* Fe₃Ga (I4/mmm): r²SCAN occupation n_3d per Fe atom 6.8, iron 3d band centre (filled states only, Fermi level at zero) -2.62 eV, occupation n_4s per Ga atom 1.3, gallium 4s band centre (filled states only, Fermi level at zero) -7.76 eV, occupation n_4p per Ga atom 2.8, gallium 4p band centre (filled states only, Fermi level at zero) -3.90 eV